DFT results

[PBE0-D3(BJ)/SMD//B3LYP-D4] acid hydrolysis of the Si–N bond in the SiCN cluster model Si(NH₂)₃-N(CH₃)₂ by aqueous H₃O⁺, 3 further explicit waters, etchant at 1 mol/L, associative path (remark: this method missed its lab check): Gibbs free energy of the product complex relative to the separated reactants at 25 °C = -147.3 kJ mol⁻¹
[transition-state theory on ωB97M-V//PBE0-D3(BJ)] gas-phase reaction W(NtBu)2(NMe2)2 + H2 → W(NtBu)2H(NMe2) + HNMe2 (remark: not checked against measurements): log10(k′/s⁻¹), with k′ the pseudo-first-order rate constant at 100 Pa co-reactant and 200 °C = -11.5, log10(k′/s⁻¹), with k′ the pseudo-first-order rate constant at 100 Pa co-reactant and 300 °C = -8.8, log10(k′/s⁻¹), with k′ the pseudo-first-order rate constant at 100 Pa co-reactant and 400 °C = -6.9
[a collision-limit estimate on PBE0-D3(BJ)] gas-phase reaction GeMe3(tBu) → GeMe3 + tBu (remark: not checked against measurements): upper-limit estimate of log10(k_∞ / s⁻¹) at T = 200 °C = -10.6, upper-limit estimate of log10(k_∞ / s⁻¹) at T = 300 °C = -5.2, upper-limit estimate of log10(k_∞ / s⁻¹) at T = 400 °C = -1.4
[harmonic transition-state theory on RPBE//rev-vdW-DF2] CH₂NC* → CH₂* + CN* on Co/Si-terminated CoSi(100): log₁₀ of the forward rate constant k_f (s⁻¹) at 200 °C = 3.4, log₁₀ of the forward rate constant k_f (s⁻¹) at 300 °C = 5.1, log₁₀ of the forward rate constant k_f (s⁻¹) at 400 °C = 6.4, log10 of the reverse rate coefficient in s⁻¹ per surface site at 300 °C, for unit coverages of the reacting species = 4.2
[transition-state theory on r2SCAN-D4//PBE0-D3(BJ)] gas-phase reaction SiHMe(OEt)2 + NH3 → SiMe(NH2)(OEt)2 + H2 (remark: not checked against measurements; the barrier from the reactants' complex may be much higher): log10(k′/s⁻¹), with k′ the pseudo-first-order rate constant at 100 Pa co-reactant and 200 °C = -13.0, log10(k′/s⁻¹), with k′ the pseudo-first-order rate constant at 100 Pa co-reactant and 300 °C = -10.4, log10(k′/s⁻¹), with k′ the pseudo-first-order rate constant at 100 Pa co-reactant and 400 °C = -8.6
[hybrid DFT (HSE06)] 4H-SiC, oxygen-nitrogen pair (O_{C}–N_{C}), 4H polytype, charge 0, spin 1/2, on the hexagonal site of C and the quasi-cubic site of C, about Cs symmetry, nucleus: Si with 3 C at 1.86 to 2.00 Å and 1 Si at 2.47 Å, 2.47 Å from the atom with the most spin (remark: this charge is never the stable one): site spin magnetisation (Voronoi-cell integration) = 0.016 electrons, integrated s spin density inside the atomic PAW sphere = 0.003 electrons, p-projected spin magnetization within the atom's PAW sphere = 0.004 electrons, d-orbital spin population in the atom's PAW sphere = 0.002 electrons
[B2GP-PLYP-D3(BJ)//ωB97X-D3(BJ)] gas-phase ion-pair formation e⁻ + SiMe3Et → SiMe3⁺ + C2H5⁻ + e⁻ (remark: not checked against measurements): 0 K thermochemical limit for the reaction = 10.18 eV
[transition-state theory on ωB97M-V//r2SCAN+rVV10] amorphous SiO₂ with 4.1 OH per 100 Å² of surface, trichloro(cyclopentadienyl)hafnium adsorbed on a full inhibitor layer of bis(dimethylamino)dimethylsilane (bound by SiMe2(NMe2)2 + H* → SiC4H12N* + C2H7N; 2.1 per nm²), 1.45 nm² cell (remark: not checked against measurements; one patch of a glass that a learned potential made; the slab has a lower form; with estimated vibrations): Arrhenius activation energy of molecular desorption at 250 °C = 0.76 eV, log10 of the molecular desorption rate constant in s⁻¹ at 150 °C = 8.7, log10 of the molecular desorption rate constant in s⁻¹ at 250 °C = 10.5, log10 of the molecular desorption rate constant in s⁻¹ at 350 °C = 11.6
[B3LYP-D4/C-PCM with no outer waters] [Cd(OH)₃(H₂O)]⁻(aq), distorted tetrahedral, singlet: harmonic wavenumber of the highest-frequency mode = 3832 cm^-1
[r2SCAN-D4/SMD//B3LYP-D4 with no outer waters] aqueous conversion of [Mg(HO2)(OH)(H2O)3] (trigonal bipyramidal, singlet, ligand bound by 1 O, protonated at O) to [Mg(H2O2)(OH)2(H2O)2] (trigonal bipyramidal, singlet, ligand bound by 1 OH, protonated at O and coordinated O), balanced by liquid water; ligand, in any protonation state: peroxide (remark: not checked against measurements): ΔG°(25 °C) = -1.1 kJ mol⁻¹
[RPBE//rev-vdW-DF2] decomposition SiH₃Cl* → SiH₂Cl* + H* over Si-terminated PtSi(011), indexed with b < a < c (remark: the reactant is unbound in this method, so this means little): transition-state energy relative to the adsorbed reactant = 0.37 eV
[B3LYP-D4/C-PCM] the second intermediate in the aqueous cleavage of the Si-N bond of Si(NH2)2F-NHSiH3 (a cluster model of silicon nitride) by H3PO4, 6 further explicit waters, etchant at 1 mol/L, associative path; at this point: adduct: interatomic distance r(Si-N) for the bond to the departing group = 1.711 Å, Si–O distance to the incoming group = 1.657 Å, new bond–leaving group bond angle = 119 degrees
[RPBE] (111) twin in C54 TiSi₂, with a the shortest axis and c the longest (remark: not checked against measurements): E_GB = 0.811 J/m²
[r2SCAN+rVV10] SiCl4 adsorbed on bare Ir(111), coverage 0.98 per nm², intact (remark: at best metastable, as a reacted form is lower in r2SCAN+rVV10): substrate deformation energy E_def,sub = 0.19 eV, adsorbate preparation energy = 3.92 eV, interaction energy of adsorbate and substrate frozen in their adsorbed geometries = -5.18 eV, nonlocal correlation contribution to the adsorption energy (dispersion) = -0.73 eV, change in zero-point energy upon adsorption = -0.02 eV, highest harmonic wavenumber of the adsorbate = 549 cm^-1
[RPBE on rescaled PBEsol geometries] Co in Fm-3m, free-standing 0.49 nm thick (110) film, 4 atomic layers, 300 K, current along [001] (remark: not checked against measurements): Sharvin conductance per width G_Sh/W at a Fermi-level offset of -0.2 eV = 8.00 G₀/nm, Sharvin conductance per width G_Sh/W at a Fermi-level offset of -0.1 eV = 9.06 G₀/nm, Sharvin conductance per width G_Sh/W at a Fermi-level offset of +0.1 eV = 8.14 G₀/nm, Sharvin conductance per width G_Sh/W at a Fermi-level offset of +0.2 eV = 9.14 G₀/nm
[r2SCAN ΔSCF on r2SCAN+rVV10 geometries] Mo(110) surface with a 1/2 ML (2×1) oxygen overlayer in threefold sites, surface Mo atom (bonded to O and 10 Mo, and to O of the adsorbate; 1.1 Å below the adsorbate-free surface's top heavy atom) beside the adsorbed product of the step MeOH → OMe* + H* (MeOH dissociates at a bond to H), coverage 0.89 per nm² (remark: the product may have lower forms): Mo 3d5/2 BE (vs. E_F, one-point calibration to experiment) = 228.24 eV, Mo 3d5/2 relative binding energy (substrate line set to zero) = 0.35 eV, initial-state contribution to the substrate-referenced molybdenum 3d5/2 binding-energy shift = 0.44 eV, final-state contribution to the Mo 3d5/2 core-level shift relative to the substrate peak = -0.09 eV
[HSE06 (partly with r2SCAN force constants) + T-matrix and Boltzmann transport] zinc-blende AlP in F4̄3m, no. 216, antimony-on-phosphorus substitution (Sb_{P}), neutral (remark: the same calculation in r2SCAN missed its lab check): lattice heat conductivity for 1 × 10¹⁷ defects per cubic centimetre at 300 K = 105 W m⁻¹ K⁻¹, lattice component of the thermal conductivity at 300 K with 1 × 10¹⁸ defects per cm³ = 101 W m⁻¹ K⁻¹, κ_lat(300 K) at a defect concentration of 1×10¹⁹ cm⁻³ = 82.2 W m⁻¹ K⁻¹, κ_L at 300 K with 1 × 10²⁰ defects/cm³ = 45.3 W m⁻¹ K⁻¹, 300 K lattice thermal conductivity at a defect density of 1E21 cm-3 = 15.4 W m⁻¹ K⁻¹
[transition-state theory on HSE06-D3(BJ)//r2SCAN+rVV10] β-Si3N4(0001) with 6.0 OH and 6.0 NH per nm², reaction O-H* + RuO4 → O-RuO3(OH)*, 1.50 nm² cell, gas at 10 Pa (remark: r2SCAN+rVV10 missed its lab check on sticking probabilities; its electronic state is in doubt; the slab has a lower form): E_a(from adsorbed state, 250 °C) in the Arrhenius rate law = 1.46 eV, log10 of the rate constant from the adsorbed state in s⁻¹ at 250 °C = -1.8, lg(k_rev/s⁻¹), T = 250 °C = 10.5, log10 of the one-way (forward) rate per site in s⁻¹ at 250 °C, with no reverse reaction = -9.2
[hybrid DFT (HSE06)] an O vacancy in a stack of amorphous ZrO2 between Pt(111) electrodes, 2.1 Å from the electrode's outer plane at interface 2, at a site bonded to 1 Pt + 3 Zr, 9.9×10¹³ per cm² (remark: one site in one model; includes a wider rearrangement of the stack; run without spin; only its sign was checked against measurements): ΔSBH for electrons (positive = increase in effective work function) = -0.17 eV
[HSE06 on r2SCAN geometries] amorphous phase of In-Ga-Zn-O with 1:1:2 cation stoichiometry, Ga atom (neighbours O at 1.87, 1.90, 1.93, 1.97 and 2.18 Å; nearest metal In at 2.94 Å; 2.25 Å from the defect) at interstitial H (charge +1; as a hydroxyl; nearest metals Ga at 2.3 Å, Zn at 2.4 Å, Zn at 2.5 Å, Zn at 2.6 Å and In at 3.1 Å) (remark: such values missed their lab check; a learned potential made the glass): ⁷¹Ga quadrupole coupling constant (C_Q) = 13.3 MHz, EFG asymmetry parameter η = 0.46
[r2SCAN on rescaled PBEsol geometries] CoAl in Pm-3m, free-standing 0.46 nm diameter [110] nanowire, 6 atoms per repeat, as Al3Co3 (remark: not checked against measurements; partly reconstructed from the ideal cut): energy per atom relative to the bulk crystal at 0 K = 1.633 eV per atom, energy relative to bulk, normalised to the nominal surface area (T = 0 K) = 2.70 J/m²
[DFT (PBEsol)] tetragonal (P42/nmc) HfO2 with Gd on 3.12% of the cation sites and Ta on 3.12% of the cation sites, stress-free, one quasi-random Hf30GdTaO64 cell (remark: not checked against measurements; the tetragonal cell is distorted, and is tetragonal only on average; the atoms moved further after the cell was relaxed, which leaves some stress): short lattice constant of the pseudocubic cell = 5.055 Å, intermediate-length cell edge in the pseudocubic setting = 5.059 Å, longest pseudocubic lattice constant = 5.179 Å
[RPBE//rev-vdW-DF2] BH₂Cl* → BH₂* + Cl* on W(110) (remark: not checked against measurements): energy change of the surface reaction, each species adsorbed on its own = -0.73 eV
[r2SCAN+rVV10] Al-substituted polar orthorhombic HfO₂ with Al on 6.25% of cation sites and 1.56% of the O sites vacant to compensate it, (111) film at +2% biaxial strain, one quasi-random Hf30Al2O63 cell: density (ρ) = 9.960 g cm⁻³, effective polar phonon frequency = 286 cm^-1
[DFT (r2SCAN)] Mg-doped monoclinic ZrO₂ (P21/c) with Mg on 3.12% of cation sites and charge-compensating vacancies on 1.56% of O sites, clamped to the polar phase's (111) plane at +1% biaxial strain, in its own lowest orientation, one quasi-random Zr31MgO63 cell (remark: not checked against measurements; the monoclinic phase is strongly distorted): calculated band gap E_g (counting any defect levels) = 3.9 eV
[DFT (r2SCAN)] amorphous phase of In-Ga-Zn-O with 2:3:1 cation stoichiometry, O atom (bonded to 2 Ga and 1 Zn; 1.96 Å from the defect) at interstitial H (charge +1; as a hydroxyl; nearest metals Ga at 2.4 Å, Ga at 2.7 Å, In at 2.7 Å, Zn at 2.8 Å and Ga at 2.9 Å) (remark: such values missed their lab check; a learned potential made the glass): nuclear quadrupole coupling constant C_Q of ¹⁷O = 4.44 MHz, EFG asymmetry parameter η = 0.62
[r2SCAN+rVV10] free-standing (111) slab of polar orthorhombic (Pca21) Hf₀.₅Zr₀.₅O₂ with 2 cation layers, polar axis c, Hf and Zr in alternate planes, with 4 H2O taken up on each face and 1 × (H⁺ taken off on the positive face and H⁺ added on the negative face) per 45 Å² cell (remark: not checked against measurements): surface formation energy (mean of both faces, relative to the crystal and free H2O at 0 K) = -0.3 J/m², formation energy relative to monoclinic P21/c bulk and gas-phase H₂O at 0 K = -158.7 meV per cation, polymorph energy of the bulk from which the slab was cut, measured from the monoclinic (P21/c) bulk = 38.7 meV per cation, reaction energy ΔE_rxn for H₂O uptake (per cell, bare-film reference, negative if downhill) = -10.247 eV
[ωB97M-V//ωB97X-D3(BJ)] gaseous PFCl2, name: dichlorofluorophosphine: IP_vert = 10.82 eV
[ωB97M-V//ωB97X-D3(BJ)] gaseous GaMe(NMe2), name: (dimethylamido)(methyl)gallium: Ga-centred 4p character of the orbital holding the additional electron in the structurally relaxed anion = 35 %, Ga-centred 4s character of the orbital holding the additional electron in the structurally relaxed anion = 33 %, C-centred 2p character of the orbital holding the additional electron in the structurally relaxed anion = 16 %, excess-electron MO fraction outside the free atoms' occupied AO shells (optimized anion) = 5 %, excess-electron orbital RMS radius (optimised anion) = 2.1 Å
[rev-vdW-DF2] subsurface interstitial O under the Al-terminated Al3Ta(110) surface, the most weakly bound atom of an adsorbed layer of 10.0 O atoms/nm² (7 per cell), with the others left on the surface, most stable site up to 2.15 Å deep (remark: metastable, as a structure with another adatom moved lies over 1 eV lower): largest shift in a host atom's position caused by all oxygen atoms in the cell = 1.25 Å, O-induced host strain energy (supercell total for all O atoms) = 2.82 eV
[HSE06-D3(BJ)//r2SCAN+rVV10] amorphous Al₂O₃ with 7.2 OH per 100 Å² of surface, MoO2Br2 adsorbed on a full inhibitor layer of aniline (bound by aniline + OH* → C6H6N* + H2O; 4.5 per nm²), 1.11 nm² cell (remark: not checked against measurements; one patch of a glass that a learned potential made; the slab has a lower form): molecular adsorption energy (negative if bound) = -0.41 eV
[DFT (r2SCAN)] GaN (wurtzite), Li content 12.5% and P content 12.5% of cation sites, stress-free, one quasi-random Ga36Li6P6N48 cell, single domain (remark: not checked against measurements): C11 = 285 GPa, C12 = 102 GPa, C13 = 78 GPa, C33 = 299 GPa, C44 = 82 GPa